DFT results

Calculations on an O atom (bonded to 2 In and 1 Ga at 1.80 to 2.17 Å) in melt-quenched amorphous InGaZnO4 (quench rate 270 K/ps) (defect-free, quenched sample 2) with r2SCAN with semicore states (remark: such values missed their lab check; a learned potential made the glass) yield a ¹⁷O quadrupole coupling C_Q (eQV_zz/h) of 4.66 MHz.